DFT results

compound  system  method  remark  Et − Ev (-1/-2), Si0.75Ge0.25 [eV]
V_Ge center in the near-interface region of SiO2-on-Si0.75Ge0.25(110) with Si0.75Ge0.25 strained in plane to Si  in Si0.75Ge0.25, 2.6 Å from interface 2, bonded to 4 Si atoms  TASK  one site in one model; one charge is only metastable; the same calculation in HSE06 missed its lab check  0.93